Simulation summary

- *Ir(CH$_2$CHCH$_2$)$_3$ → *Ir(CH$_2$CHCH$_2$)$_2$(CH$_2$CHCH) + *H on NH*-precovered Ir(111), 3.7 NH* nm⁻², 1.61 nm² cell: harmonic transition-state theory on r²SCAN+rVV10//rev-vdW-DF2 (remark: the same calculation in rev-vdW-DF2 missed its lab check on clean surfaces' barriers; counts from the reactant's rearranged layer; the top may be too high, as its layer is in a higher form than the reactant's; the search may have missed a lower arrangement of the layer; the barrier may be far too high, as the top wasn't joined to the reactant; the barrier may be too low, as DFT didn't follow the whole path; any barrier to entering the layer is left out; no saddle, as the path falls straight to the products; may be too fast, as any rise to the separated fragments isn't counted) log₁₀ of the reaction probability per gas-surface collision at 300 °C, without blocking by the layer -0.2